Simulation summary

[r²SCAN] Ba2PdZn4Ge3 (P-4m2): CIE L* = 78, CIELAB a* = -2, CIE 1976 b* coordinate = -2, C* value in CIELAB color space = 2
[r²SCAN] Ni3Si2 (Fdd2): mean interband ε″ (800–2500 nm) = 37
[r2SCAN+rVV10] SnY2Se4 (No. 12): hole effective mass at 4 degrees from the direction perpendicular to the bc plane = 0.37 m_e, hole effective mass at 4° from the c axis = 0.77 m_e, mh* along b = 0.92 m_e
[r2SCAN+U] NaBa3FeO6 (R-3c): enthalpy of formation = -2.3 eV per atom
[r2SCAN shifted to the HSE06 gap] BaCuAlP2 (Cmme): refractive index n (λ → ∞) = 3.06, ε∞ = 9.36, index of refraction n for 589 nm light = 3.43, long-wavelength Δn = 0.113, refractive-index anisotropy at 589 nm = 0.477, photon energy at which the direct absorption coefficient reaches 1 μm⁻¹ = 1.42 eV
[r2SCAN+rVV10] C26H36N4O8Zn (P-1): electric field gradient Vzz at Zn = -3.52 ×10²¹ V/m², Zn quadrupolar asymmetry parameter ηQ = 0.25, magnitude of the Zn quadrupole coupling constant = 10.4 MHz, Zn NQR frequency ν_NQR (highest line) = 3.08 MHz
[r²SCAN] IrV2Si2 (No. 127): mean interband ε″ (800–2500 nm) = 20
[r2SCAN+rVV10] C5H6O4S3 (No. 15): pressure coefficient of the band gap dE_g/dP = -101 meV/GPa, calculated change in band gap per unit volumetric strain = 1.78 eV, K = 17.6 GPa